First-principles data

With r2SCAN+rVV10, we obtain for ZnSc2Se4 (space group Fd-3m) a volume per atom of 23.5 Å3/atom.
With r2SCAN meta-GGA, we obtain for La$_3$Pt$_4$In$_7$(112) surface (space group C2/m) (remark: on (112), O next to In and La, H to Pt) a r²SCAN co-adsorption energy of adjacent H$_2$O fragments of -1.58 eV.
With r2SCAN meta-GGA, we obtain for MnFe$_2$Co$_3$(103) surface (space group P4/mmm) a work function of 4.69 eV.
With the study of adsorption in HSE06 (starting from r2SCAN's structures), we obtain for Hg$_2$WO$_4$(010) surface (space group C2/c) (remark: at this coverage) an adsorption energy E$_{ads}$ of OH calculated with the HSE06 hybrid functional of 2.06 eV.
With r2SCAN meta-GGA, we obtain for Sr4Nb3O10 (space group I4/mmm) a mass density of 5.61 g/cm^3, an E$_{compound}$ − E$_{competing}$ phases of 11 meV per atom, a cohesive energy of the solid of 6.30 eV per atom and a N(E$_F$) of 0.24 per eV per atom.
Calculations on GdPt$_5$Sb(0001) surface (space group R$\bar{3}$) with r2SCAN meta-GGA yield a work function of 3.50 eV.
Calculations on Li$_2$BaAu$_3$ (space group Cmcm) with DFT (PBEsol) yield a volume per atom of 21.4 Å3/atom.
Calculations on Sc$_3$SiS$_2$ (space group C2/m) with r2SCAN+rVV10 yield a weighted surface energy of the Wulff shape of 0.89 J/m2, a Wulff shape flatness of 1.003, an equilibrium crystal shape (ECS) elongation of 1.01 and a formation energy ΔE$_f$ for a 5 nm crystallite of -1.571 eV per atom.
With HSE06 hybrid DFT, we obtain for Ga$_2$GeSe (space group P$\bar{4}$m2) a calculated E$_g$ (direct) of 0.85 eV and a calculated electronic band gap E$_g$ with SOC included of 0.77 eV.
With the study of doping limits (r2SCAN+rVV10, against HSE06's band edges), we obtain for ordered Ga$_{0.5}$Al$_{0.5}$Sb (space group P$\bar{4}$m2) a p-type doping limit relative to the valence band maximum of -0.65 eV and a CBM energy minus n-type Fermi-level pinning energy of -0.25 eV.
With r2SCAN meta-GGA, we obtain for PdCuH (space group P4/nmm) an E$_f$ of -0.03 eV per atom.
With HSE06 hybrid DFT, we obtain for Gd$_{15}$AcBi$_{16}$O$_{48}$ (space group R3) a calculated electronic band gap E$_g$ with SOC included of 3.62 eV.
Calculations on BaNb$_5$O$_8$ (space group P4/m) with r2SCAN meta-GGA yield a magnetic moment per atom of 0.00 μB/atom.
Calculations on Rb$_2$Zn$_3$GeAs$_4$ (space group C222) with r2SCAN, with faces that a learned potential relaxed and DFT didn't yield an E$_{form}$ of a 5 nm particle from MLFF-relaxed slabs not re-relaxed in DFT of -0.320 eV per atom.
Calculations on La$_2$Mo$_3$O$_{12}$ (space group C2/c) with r2SCAN meta-GGA yield a shear modulus of 29 GPa and a Young's modulus of elasticity of 75 GPa.
Calculations on Ba2PI (space group R-3m) with r2SCAN meta-GGA yield a calculated bandgap of 1.56 eV.